DFT results

We ran HSE06+D3 on CrRuO5 (C2/c) and found that its largest atom-resolved magnetic moment is 0.79 μ_B and its saturation magnetization is 0.00 T.

We ran r2SCAN on triclinic La2TiAu4O2 (#2) (remark: the magnetic order is undecided) and found that its largest atom-resolved magnetic moment is 0.64 μ_B, its saturation magnetization is 0.04 T, its absolute DOS spin polarization at EF is 7 % and its FM stabilisation energy against the most favourable competing order is 0.0 meV per magnetic atom.

We ran r²SCAN+rVV10 on orthorhombic ferrous sulfide (#36) and found that its largest atom-resolved magnetic moment is 3.17 μ_B, its saturation magnetization is 0.00 T and its FM stabilisation energy against the most favourable competing order is -248 meV per magnetic atom. In experiments on FeS (hexagonal), the ordered moment is 4 μB (for Fe, neutron diffraction).

When Fe4W2O9 (C2/c) is calculated with r²SCAN+U, the largest atom-resolved magnetic moment is 3.35 μ_B, the saturation magnetization is 0.00 T and the FM stabilisation energy against the most favourable competing order is -45.3 meV per magnetic atom.

When tetragonal Cr4Pd (#87) is calculated with optB86b-vdW, the largest atom-resolved magnetic moment is 1.55 μ_B, the saturation magnetization is 0.00 T, the absolute DOS spin polarization at EF is 0.00 % and the FM stabilisation energy against the most favourable competing order is -45 meV per magnetic atom.

We ran r2SCAN on monoclinic Ti2NbAl2 (#11) and found that its largest atom-resolved magnetic moment is 0.71 μ_B, its saturation magnetization is 0.00 T, its absolute DOS spin polarization at EF is 0.00 % and its FM stabilisation energy against the most favourable competing order is -20 meV per magnetic atom.

We ran r2SCAN on orthorhombic Co2Be (#62) and found that its largest atom-resolved magnetic moment is 1.75 μ_B, its saturation magnetization is 1.25 T, its absolute DOS spin polarization at EF is 56 % and its FM stabilisation energy against the most favourable competing order is 74 meV per magnetic atom.

When triclinic Cu3RuO4 (#2) is calculated with r2SCAN, the largest atom-resolved magnetic moment is 0.54 μ_B.

We ran r2SCAN on Cr2FeP3 (Pnma) and found that its largest atom-resolved magnetic moment is 2.11 μ_B, its saturation magnetization is 0.00 T, its absolute DOS spin polarization at EF is 0.00 % and its FM stabilisation energy against the most favourable competing order is -36 meV per magnetic atom.

We ran r2SCAN on tetragonal V3Cr5Ag2 (#123) and found that its largest atom-resolved magnetic moment is 3.23 μ_B, its saturation magnetization is 0.26 T and its absolute DOS spin polarization at EF is 53 %.

We ran r²SCAN+U on monoclinic Ti2Si2O7 (#15) and found that its largest atom-resolved magnetic moment is 0.71 μ_B, its saturation magnetization is 0.00 T and its FM stabilisation energy against the most favourable competing order is -3 meV per magnetic atom.

When trigonal Mn2GeTaSe6 (#143) is calculated with r²SCAN+rVV10, the largest atom-resolved magnetic moment is 4.40 μ_B, the saturation magnetization is 0.00 T and the FM stabilisation energy against the most favourable competing order is -45 meV per magnetic atom.